1. solid C8H18S2Te (SMILES CC(C)(C)S[Te]SC(C)(C)C), crystal of discrete molecules packed in C2/c, 2 f.u. in the primitive cell: rev-vdW-DF2 mean bond length ⟨d(Te–S)⟩ 2.450 angstrom, shortest intermolecular Te···S distance 3.41 angstrom, shortest intermolecular H···H distance 2.24 angstrom, shortest intermolecular Te···H distance 3.10 angstrom